Simulation summary

antimony oxysulfide in #36 | PBEsol | onset of the high-absorption region (α ≥ 10/μm) 1.608 eV | spectral reflectance at 589 nm 47.03 % | n(589 nm) 4.612 | extinction coefficient k at 589 nm 1.826 | n(193 nm) 1.302 | extinction coefficient k at 193 nm 1.816 [experiment: Sb2OS2 (kermesite, P-1): refractive index = 2.75 (at 589 nm, anisotropic crystal)]